low-density amorphous structure of InGaZnO4 at 4.75 grams per cubic centimetre, H atom (neighbours In at 2.28 Å (which has 5 O); nearest O at 1.90 and 2.48 Å) with the most spin in its sphere at an O vacancy holding two H (charge +1; as two H on metals; the missing O was bonded to 2 In and 1 Ga; nearest metals Ga at 1.7 Å, In at 2.0 Å, In at 2.4 Å, Ga at 3.3 Å and Zn at 3.9 Å); LAK on r2SCAN geometries (remark: a learned potential made the glass; the structure isn't a minimum in HSE06; this form is never the stable one in HSE06); Fermi contact term of the ¹H hyperfine interaction 1086 MHz; smallest-magnitude eigenvalue of the ¹H hyperfine matrix 1080 MHz; ¹H hyperfine coupling tensor principal component (intermediate in magnitude) 1087 MHz; strongest principal hyperfine coupling to the hydrogen-1 nucleus 1090 MHz